r2SCANh predicts that W<sub>2</sub>Sr<sub>3</sub>O<sub>9</sub> (#15) has a calculated band gap of 4.17 eV.